First-principles data

antipolar orthorhombic Hf$_{0.5}$Zr$_{0.5}$O$_2$ (Pbca) with 6.25% of the cations replaced by Y and 3.12% of the anions by H (stress-free, one quasi-random Hf15Zr15Y2O62H2 cell) was studied in PBEsol (remark: not checked against measurements), where its shortest edge of the pseudocubic cell equals 5.020 Å, its middle edge of the pseudocubic cell equals 5.078 Å and its longest edge of the pseudocubic cell equals 5.241 Å.

antipolar orthorhombic Pbca HfO$_2$ with an indium cation fraction of 6.25% and a compensating oxygen-vacancy concentration of 1.56% of O sites (clamped to the polar phase's (001) plane at +2% biaxial strain, in its own lowest orientation, one quasi-random Hf30In2O63 cell) was studied in LDA (remark: not checked against measurements), where its shortest edge of the pseudocubic cell equals 4.885 Å, its middle edge of the pseudocubic cell equals 5.087 Å and its longest edge of the pseudocubic cell equals 5.287 Å.